Computed values

Task: estimate the r2SCAN, with faces that a learned potential relaxed and DFT didn't result for Ti2VO5 (C2/c, #15).
Answer: formation energy of a 5 nm particle, from slabs that a learned potential relaxed and DFT didn't -2.978 eV per atom

Q: What does r2SCAN, with faces that a learned potential relaxed and DFT didn't give for TaRhSi (Pnma, #62)?
A: The formation energy of a 5 nm particle, from slabs that a learned potential relaxed and DFT didn't is -0.552 eV per atom.